We ran PBEsol+SOC on SbRh3 [Pm-3m] (+1.2% biaxial strain in the (001) plane) and found that its lowest q = 0 optical phonon frequency ν_opt (minus sign if imaginary) is 113.6 1/cm.

When Cu2TlAlSe2S2 [P1] is calculated with HSE06, the electron effective mass m* is 0.15 m₀.